DFT results

With r2SCAN meta-GGA, we obtain for SiC (space group P3m1) (-1.5% biaxial strain in the (10-10) plane) a hole mass (harmonic mean over directions) of 0.536 m_e. Experimentally, unstrained SiC (6H, P63mc) has a hole mass of 1 m_e.

Calculations on a 2D sheet of W3S5Se (uniaxial ε = +0.75% along the shortest lattice translation) with DFT (PBE) (remark: doubtful) yield a hole mass (harmonic mean over directions) of 2.368 m_e.

With optB88-vdW, we obtain for monoclinic Ge3Sn3N8 (space group Pm) (remark: doubtful: the gap is so narrow that the bands may be inverted) a hole mass (harmonic mean over directions) of 0.661 m_e.

With revPBE, we obtain for trigonal Ga5AlP6 (space group P3m1) a hole mass (harmonic mean over directions) of 0.243 m_e.

Calculations on a 2D sheet of gallium nitride (GaN) with SCAN yield a hole mass (harmonic mean over directions) of 1.187 m_e.

Calculations on monoclinic MgSn3O4 (space group Pm) with PW91 yield a hole mass (harmonic mean over directions) of 0.928 m_e.

With r2SCAN meta-GGA, we obtain for NaLaPb2O6 (space group I-42m) (on the lattice of NaLaTi2O6) a hole mass (harmonic mean over directions) of 0.542 m_e.

Calculations on BaSrHfTiO6 (space group Pmmm) with AM05+U (remark: doubtful) yield a hole mass (harmonic mean over directions) of 1.195 m_e.

Calculations on monoclinic hafnium titanate (HfTiO4) (space group P21/m) with r2SCAN meta-GGA (remark: doubtful) yield a hole mass (harmonic mean over directions) of 1.526 m_e.

Calculations on monoclinic ScCu3In2O6 (space group C2/m) with vdW-DF-cx (remark: doubtful) yield a hole mass (harmonic mean over directions) of 4.726 m_e.

With DFT (PBE), we obtain for tetragonal CsLaMoO5 (space group P4/nmm) (remark: doubtful) a hole mass (harmonic mean over directions) of 2.834 m_e.

With DFT (PBEsol), we obtain for monoclinic Cs3AlO3 (space group P21/c) (under +1.5% shear between [100] and [010]) (remark: doubtful) a hole mass (harmonic mean over directions) of 5.657 m_e.